Calculated properties

crystal & space group & theory & formation energy from the elements [eV atom⁻¹] & experiment \\
\hline
tetragonal Zr$_{6}$Rh$_{2}$Pt & I422, no. 97 & r2SCAN meta-GGA & -0.7 & - \\
cubic K$_{2}$SnIrO$_{6}$ & Fm$\bar{3}$m, no. 225 & r2SCAN meta-GGA & -1.4 & - \\
Gd3InSi & Cmmm & r2SCAN meta-GGA & -0.6 & - \\
cubic SrPdGe & P2$_{1}$3, no. 198 & r2SCAN meta-GGA & -0.8 & - \\
vaterite LuBO$_{3}$ & C2/c, no. 15 & PBE0 & -3.2 & - \\
rhombohedral PtI$_{2}$ & R$\bar{3}$, no. 148 & r2SCAN+rVV10 & -0.1 & PtI2 (phase not stated): formation enthalpy -16.7 kJ/mol (298 K) \\
monoclinic BaF$_{2}$ & P2$_{1}$/m, no. 11 & DFT (PBE) & -3.8 & BaF2 (Fm-3m): formation enthalpy -1207.1 kJ/mol (298 K) \\
hexagonal NbRhSb & P6$_{3}$mc, no. 186 & r2SCAN meta-GGA & -0.5 & - \\
tetragonal RbTaO$_{2}$F$_{2}$ & P4/mmm, no. 123 & r2SCAN+rVV10 & -3.2 & - \\
tetragonal MgCo$_{2}$AlSe$_{4}$ & I$\bar{4}$, no. 82 & r2SCAN meta-GGA & -0.7 & - \\
triclinic Lu$_{4}$Hf$_{3}$O$_{12}$ & P$\bar{1}$, no. 2 & r2SCANh & -3.9 & - \\
WCl3 & R-3 & r2SCAN+U+rVV10 & -1.1 & - \\
tetragonal KNi$_{4}$Al$_{2}$As$_{2}$ & I4/mmm, no. 139 & r2SCAN meta-GGA & -0.5 & - \\
trigonal Cs$_{3}$Sb$_{2}$I$_{3}$Br$_{6}$ & P3m1, no. 156 & r2SCAN+rVV10 & -1.2 & - \\
rhombohedral Fe$_{2}$Co$_{4}$NiGa$_{3}$ & R$\bar{3}$m, no. 166 & DFT (PBEsol) & -0.3 & - \\
hexagonal Rb$_{3}$Zr$_{2}$Cl$_{9}$ & P6$_{3}$/mmc, no. 194 & r2SCAN+rVV10 & -2.3 & - \\
Ba2LaBiO6 & C2/m & DFT (PBE) & -2.4 & - \\
orthorhombic Sc$_{3}$Si & Cmcm, no. 63 & DFT (PBE) & -0.5 & - \\
Ta2VC2 & Cmcm & r2SCAN meta-GGA & -0.5 & - \\
anti-Ruddlesden-Popper Ba$_{4}$Sb$_{2}$O & - & r2SCAN meta-GGA & -1.8 & - \\
NaIr2Si2 & I4/mmm & r2SCAN meta-GGA & -0.7 & - \\
PbBr2 & P-3m1 & r2SCAN+rVV10 & -1.0 & PbBr2 (Pnma): formation enthalpy -277.4 kJ/mol (298 K) \\
tetragonal LaMn$_{2}$F$_{7}$ & I4/mmm, no. 139 & r2SCAN meta-GGA & -3.5 & - \\
Sr3MgSn2 & P21/m & r2SCAN meta-GGA & -0.7 & - \\